We ran PBEsol on Sc2TiSiO7(010) (No. 8) (13.0 Å thick) and found that its surface energy σ is 1.28 J m⁻².

When the (010) facet of scandium titanium nitride (ScTiN2) (No. 59) (4.4 Å thick) is calculated with LDA, the surface energy σ is 1.72 J m⁻².

When the (10-10) facet of molybdenum chromium carbide (MoCrC2) (No. 164) (7.3 Å thick) is calculated with PBE (remark: doubtful: it includes the strain energy of another functional's geometry), the surface energy σ is 2.11 J m⁻².

We ran LDA on the (100) facet of lithium gallium sulfide (LiGaS2) (No. 31) (17.1 Å thick) (remark: doubtful: it includes the strain energy of another functional's geometry) and found that its surface energy σ is 0.53 J m⁻².

We ran PET-OMAD-S+D3(BJ) (machine-learned potential) on the (11-20) facet of gallium aluminum antimonide (GaAlSb2) (No. 160) (13.0 Å thick) and found that its surface energy σ is 0.82 J m⁻².

We ran LDA on Ga3P2As(100) (No. 119) (3.9 Å thick) (remark: doubtful: it includes the strain energy of another functional's geometry) and found that its surface energy σ is 0.74 J m⁻².

We ran PBEsol+D3(BJ) on Si3As3N(0001) (No. 176) (7.7 Å thick) (remark: doubtful: it includes the strain energy of another functional's geometry) and found that its surface energy σ is 0.65 J m⁻².

When In2CO(11-20) (No. 156) (3.7 Å thick) is calculated with SevenNet-l3i5 (machine-learned potential), the surface energy σ is 0.81 J m⁻².

We ran rev-vdW-DF2 on the (110) surface of Hf2CN (P4/mmm) (6.8 Å film) and found that its surface energy σ is 2.00 J m⁻².

We ran PBEsol on the (001) surface of GeO2 (I41/amd) (13.7 Å film) and found that its surface energy σ is 1.89 J m⁻².

We ran PBE on the (11-20) facet of niobium vanadium nitride (NbVN2) (No. 187) (7.2 Å thick) and found that its surface energy σ is 2.77 J m⁻².

When Cd3ZnSSe3(010) (No. 8) (6.2 Å thick) is calculated with PET-OMat-S (machine-learned potential), the surface energy σ is 0.24 J m⁻².